Simulation summary

Q: What does revPBE give for the (110) face of B2 cobalt aluminide in Pm3̄m, cubic (6.0 Å film)?
A: The DOS within ~0.2 eV of E_F is 0.836 states/eV per atom.

Task: estimate the GGA-PBEsol result for the (001) face of orthorhombic zirconium disilicide in Cmcm, orthorhombic (5.5 Å film) (remark: doubtful).
Answer: DOS within ~0.2 eV of E_F 0.480 states/eV per atom

Task: estimate the PBE+D3(BJ) result for the (100) face of tetragonal Zn₂CaGe₂ in P4/nmm, tetragonal (4.2 Å film).
Answer: workfunction 4.00 eV

Q: What does PET-MAD-S 1.6 (machine-learned potential) give for the (0001) surface of AuAg3 in P63/mmc (7.0 Å film)?
A: The surface formation energy is 0.91 J/m^2.

Q: What does r²SCAN give for Cl on the S site (ClS) (site 1 of 2) in monoclinic Ag₃CsS₂ in C2/m, monoclinic (12.5% Cl)?
A: The theoretical widest gap in the density of states around E_F is 0.494 eV and the theoretical E_gap (HOMO-LUMO) is 0.000 eV.

Q: What does PBE+D3(BJ) give for a neutral vacant Na site (VNa) (site 4 of 4) in triclinic SnNa₄O₃ in P1, triclinic (32-atom cell) (remark: doubtful: the moment doesn't fit the electron count, so bands are partly filled on this k-mesh)?
A: The total magnetic moment per cell is 0.767 Bohr magnetons and the maximum local spin moment is 0.044 Bohr magnetons.

Q: What does WC give for a sheet of ordered CrSiTe₂.₅S₀.₅ (remark: doubtful)?
A: The ionization energy is 5.21 eV.

Task: estimate the rVV10 result for rhombohedral SnSb₂Se₂Te₂ in R3m, rhombohedral (remark: without LO-TO splitting).
Answer: highest phonon wavenumber at q = 0 (without LO–TO splitting) 170 1/cm